First-principles data

Calculations on a missing Ge atom close to the GeO₂/Ge(001) heterointerface (d = 7.9 Å into Ge from interface 1, 4 bonded Ge neighbours) with r2SCAN (remark: one site in one model; not converged with the cell's size; the same calculation in HSE06 missed its lab check) yield a transition level above valence band of Ge (-1/-2) of 0.01 eV.